1. CuAgCdSiSe₂Te₂ (P1): r2SCAN meta-GGA formation energy -0.33 eV per atom